Computed values

| formula | symmetry | case | method | remark | formation enthalpy [eV] |
|---|---|---|---|---|---|
| VWCr₂ | Fm-3m | neutral v_V defect, 32-atom cell, μ_i = μ_i(pure element) | DFT (LDA) | doubtful: it includes the strain energy of another functional's geometry | 4.69 |